DFT results

rev-vdW-DF2 predicts that Ir(cod)Cp adsorbed on Ir(111) precovered with 5.6 NH per nm² (1.61 nm² cell, cod: 1,5-cyclooctadiene) (remark: the layer has a lower arrangement that the search missed; the search may have missed a lower arrangement of the layer) has a max. Ir-C bond length (adsorbate) of 2.30 Å and a max. C-C bond length (adsorbate) of 1.54 Å.